ZnPtO3 (space group R-3) by r2SCAN shifted to the HSE06 gap -> static refractive index n(0) 2.46, ε∞ 6.07, n(589 nm) 2.59, long-wavelength Δn 0.108, 589 nm birefringence 0.112, Abbe no. 15
Al1 Au2 Ba6 (space group Immm, no. 71) by r2SCAN -> Ba 5d PDOS at EF (states/eV/Ba atom) 0.77, Au 5d PDOS at EF (states/eV/Au atom) 0.032, Al 3p PDOS at EF (states/eV/Al atom) 0.85
Cu1 Ge1 Y1 (space group P63/mmc, no. 194) by HSE06 -> computed band gap Eg 0.00 eV
Fe2NiPdN (space group P4/mmm) by r2SCAN -> average Bader charge of Fe 0.88 e, average Bader charge of Ni 0.36 e, average Bader charge of Pd -0.66 e, average Bader charge of N -1.45 e
Cl1 K1 O2 S1 (space group P21, no. 4) by r2SCAN -> electric field gradient (EFG) Vzz at potassium nuclei 0.99 ×10²¹ V/m², K-site field-gradient asymmetry parameter 0.93, magnitude of CQ(K) 1.45 MHz, highest nuclear quadrupole resonance frequency of potassium 0.823 MHz, electric field gradient (EFG) Vzz at sulfur nuclei -18.0 ×10²¹ V/m², S-site field-gradient asymmetry parameter 0.59
Cu1 Pd6 Si1 Sr2 (space group C2/m, no. 12) by r2SCAN -> magnitude of CQ(Cu) 21.8 MHz, highest nuclear quadrupole resonance frequency of copper 11.1 MHz, electric field gradient (EFG) Vzz at silicon nuclei -4.52 ×10²¹ V/m², Si-site field-gradient asymmetry parameter 0.07
VO2 (space group Cc) by r2SCAN+U -> effective mass of electrons along the crystallographic b axis 1.2 mₑ, effective electron mass m*e (∥ [10−1]) 1.6 mₑ, effective mass mn* for electrons 26° away from [101] 36 mₑ
Na2 O6 Sn1 Te1 (space group P21/c, no. 14) by r2SCAN -> K0 142 GPa
In3 Pd4 Sc1 (space group I4/mmm, no. 139) by r2SCAN -> unscreened plasma energy of the conduction electrons 5.44 eV, lowest of the three principal unscreened plasma energies 3.91 eV, energy of the lowest-lying plasmon 11.76 eV, plasmonic quality factor −ε1/ε2 at 633 nm 0.20, solar absorptance αs (opaque) 39 %, VLT (10 nm film) 30 %
Ca1 Mg4 Sn2 (space group P42/mnm, no. 136) by r2SCAN -> Ca 3d PDOS at EF (states/eV/Ca atom) 0.47, Sn 5s PDOS at EF (states/eV/Sn atom) 0.032, Sn 5p PDOS at EF (states/eV/Sn atom) 0.30
C15H17N3O5 (space group P21, no. 4) by HSE06 -> computed smallest valence-to-conduction band separation at the same k-point 5.37 eV, computed E_gap with SO coupling 5.37 eV
Ag1 Bi2 La1 (space group P4/nmm, no. 129) by r2SCAN+rVV10 -> λ_dip (reflectance) 720 nm, reflectance at the dip minimum 47 %